{"formula": "InAlAsSb", "sg": "Pmm2", "case": "on the lattice of InGaAsSb", "xc": "GGA-PBE", "bulk modulus B [GPa]": 47}